PET-OMAD-S (machine-learned potential) run on PbCdSSe in R3m finished: average volume per atom = 23.8 Å³ per atom